Simulation summary

| Compound | Case | Theory | Remark | q (E_VBM ≤ EF ≤ E_CBM, GaN) [e] |
|---|---|---|---|---|
| Ge_Ga defect near the Al2O3-on-GaN(0001) interface | interface 1 (Al2O3 on Ga-polar GaN(0001)), 3.5 Å into the GaN | HISS | one site in one model; shallow levels aren't counted | 1 |